Simulation summary

[PBEsol ΔSCF on r2SCAN geometries] zinc-blende ZnSe (space group F-43m), Cl on Se's site next to interstitial H, charge 0, atom: Cl with 4 Zn at 2.37 to 2.94 Å, part of the defect (remark: such values missed their lab check, which had only other elements): ΔEB(Cl 2p) relative to Cl_Se (q = +1) = -0.91 eV
[PBEsol] zinc-blende InP (space group F-43m), carbon diffusing interstitially, path: the lowest for long-range travel, charge 0 (remark: a change of spin could lower the barrier; the same calculation in r2SCAN missed its lab check): volume of migration, defined as +∂Em/∂p = -0.7 Å³, dE_m/dε for in-plane biaxial strain, (001) plane (ε > 0 in tension, min. over orientations) = -32 meV/%, biaxial strain sensitivity of the activation energy for migration, (001) plane, tension positive, signed maximum over orientations = 72 meV/%, smallest signed change in migration barrier per unit tensile strain over all orientations, uniaxial stress along [110] = -45 meV/%, max. dE_m/dε over orientations (uniaxial stress ∥ [110], tensile ε > 0) = 36 meV/%
[HSE06 on r2SCAN geometries] amorphous Ga-Zn-O with Ga:Zn = 1:5, Ga atom (bonded to 4 O; 3.76 Å from the defect) at an O vacancy (charge +2; the missing O was bonded to 1 Ga and 3 Zn; nearest metals Zn at 2.2 Å, Zn at 2.4 Å, Zn at 2.8 Å, Ga at 2.9 Å and Ga at 3.1 Å) (remark: such values missed their lab check; a learned potential made the glass; includes a lasting rearrangement of the glass): ⁷¹Ga NMR quadrupolar coupling parameter C_Q = 19.3 MHz
[RPBE] regular Al–O bond, near-interface, SiO₂ on Al₀.₂₅Ga₀.₇₅N polar faces, 0.1 Å into the amorphous SiO2 from interface 1, the metal face, (0001), of Al0.25Ga0.75N against SiO2, total charge 0, reaction: Al-O + H2 → Al-H + H-O (remark: one path at one site in one model; not checked against measurements): apparent activation energy relative to the separated neutral site and gas-phase H₂ = 1.24 eV, FS energy referenced to the separated reactants, neutral site and gas-phase H₂ = 1.20 eV